Calculated properties

| formula | symmetry | case | method | calculated E_LUMO − E_HOMO [eV] |
|---|---|---|---|---|
| Ga6AlBAs8 | Pm, No. 6 | As_Al (q = 0) center, 64-atom supercell | BEEF-vdW | 0.000 |
| SiGe | P-4m2, No. 115 | V_Si (q = 0) center (site 1 of 2), 64-atom supercell | DFT (LDA) | 0.000 |